Calculated properties

Calculations on NbO4Y [P21, #4] (-3% equibiaxial strain in (001)) with DFT (PBEsol) yield a CBM effective mass of 1.55 m0.
Calculations on Ga2In2O8Si [C2/m, #12] with DFT (PBE) yield a CBM effective mass of 0.25 m0.
Calculations on TiO2 [Fd-3m] (at 3 GPa) with DFT (PBE) yield a CBM effective mass of 0.93 m0. As measured, TiO2 (anatase, I41/amd) at ambient pressure has an electron mass of 1 m_e (approximate).
With revTPSS, we obtain for Na3BN2 [P21/c] a CBM effective mass of 0.44 m0.
With r2SCAN meta-GGA, we obtain for GeHfO4 [P-421m, #113] a CBM effective mass of 0.49 m0.
With DFT (PBEsol), we obtain for Cd4S2SeTe [Cm, #8] (-3% equibiaxial strain in (001)) (remark: doubtful: the gap is so narrow that the bands may be inverted) a CBM effective mass of 0.07 m0.
With PBE+D3, we obtain for AsMg3P [Pmm2, #25] a CBM effective mass of 0.16 m0.
With r2SCAN meta-GGA, we obtain for ScYAl2O6 [P4/mmm] a CBM effective mass of 0.75 m0.
With r2SCAN+rVV10, we obtain for GeSiO4 [C2] (at 4 GPa) a CBM effective mass of 0.52 m0.
Calculations on HfZrGeO6 [P3m1] with PBEsol+U (remark: doubtful) yield a CBM effective mass of 1.05 m0.
With RPBE, we obtain for Li2NbO6Ta [P4/m, #83] a CBM effective mass of 0.47 m0.
With RPBE, we obtain for BaSrHf2O6 [P4/mmm] (+2% uniaxial strain along [110]) a CBM effective mass of 0.50 m0.
Calculations on TiGeO4 [Pmmm] with WC yield a CBM effective mass of 0.46 m0.
With DFT-LDA, we obtain for MoS2Se2W [P3m1, #156] (-1% equibiaxial strain in (0001)) a CBM effective mass of 0.47 m0.
Calculations on ordered OsGe0.25Si0.75 [R3, #146] (+1.5% equibiaxial strain in (11-20)) with DFT (PBEsol) (remark: doubtful) yield a CBM effective mass of 1.71 m0.
Calculations on defect chalcopyrite CdAl2Te4 [I-4] (-1.5% biaxial strain in the (001) plane) with RPBE+D3 yield a CBM effective mass of 0.30 m0.
With DFT (PBEsol), we obtain for O6Pb2TiZr [P4/mmm, #123] (remark: doubtful) a CBM effective mass of 0.75 m0.
Calculations on ordered AlP0.75As0.25 [Amm2, #38] with DFT (PBEsol) yield a CBM effective mass of 0.30 m0.
With GFN1-xTB (tight binding), we obtain for SnSi5C6 [C2] (at 20 GPa) (remark: doubtful) a CBM effective mass of 0.41 m0.
Calculations on an atomically thin sheet of NbReS4 with DFT (PBEsol) yield a CBM effective mass of 0.90 m0.
Calculations on B5InN6 [R32, #155] with DFT-LDA yield a CBM effective mass of 0.97 m0.
With DFT (PBEsol), we obtain for orthorhombic N2SiZn [Pna21, #33] (-2% [001] uniaxial strain) a CBM effective mass of 0.34 m0.
With r2SCAN meta-GGA, we obtain for In5N6Sc [P31m, #157] a CBM effective mass of 0.15 m0.
With r2SCAN meta-GGA, we obtain for RuTeTi [F-43m, #216] a CBM effective mass of 0.65 m0.